Computed values

rev-vdW-DF2 predicts that Ge2SnCl7F [Cm] has an energy of mixing from Ge2SnF8 and Ge2SnCl8 in the C2/m structure of 11.51 meV/atom.